r²SCAN+rVV10 gives Cu2ZnSiSeS3 in Cm an energy of formation of -0.6 eV per atom.
DFT-r2SCAN predicts that In2Mg2S5 in P-3m1, trigonal has an energy of formation of -1.2 eV per atom.
DFT-r2SCAN gives Nd7Pt3 in P63mc an energy of formation of -0.8 eV per atom.
DFT-r2SCAN predicts that ZrSc4N4 in Cm, monoclinic has an energy of formation of -1.9 eV per atom.
r²SCANh gives MgCdZn2S4 in I-42m an energy of formation of -1.1 eV per atom.
r²SCAN+U predicts that CrHoO4Br in C2/m, monoclinic has an energy of formation of -2.4 eV per atom.
r²SCANh predicts that AlIn3N4 in Cm, monoclinic has an energy of formation of -0.4 eV per atom.
DFT-r2SCAN predicts that ThCrN2 in P4/mmm, tetragonal has an energy of formation of -1.4 eV per atom.
r²SCAN+rVV10 gives CeBi2O4Se in P4/mmm an energy of formation of -2.1 eV per atom.
r²SCAN+rVV10 predicts that Ca2SnO4 in Pbam has an energy of formation of -2.8 eV per atom.
r²SCAN+rVV10 predicts that orthorhombic Ti4Bi4SrO15 has an energy of formation of -2.6 eV per atom.
r²SCAN+rVV10 gives IrYGe in Pnma, orthorhombic an energy of formation of -1.0 eV per atom.